1. Ge dangling bond (backed by two O and one Ge) with P in place of the Ge near the interface of GeO2 on Ge(001) (model 2), 1.2 Å into the amorphous GeO2 from interface 1: HSE06 (remark: one site in one model; one charge is only metastable; the defect moves or rebonds away from this site; its depth differs with its charge; this method missed its lab check) transition level above valence band of Ge (+1/0) -0.07 eV
2. interstitial H near the Al2O3/Ge(001) interface, 4.6 Å into the amorphous Al2O3 from interface 1, the upper (001) face of Ge against Al2O3, bonded to 1 O at charge +1, bonded to 2 Al at charge -1: HISS (remark: one site in one model; one charge is only metastable; includes a wider rearrangement of the stack; the same calculation in HSE06 missed its lab check) transition level above valence band of Ge (+1/-1) 2.27 eV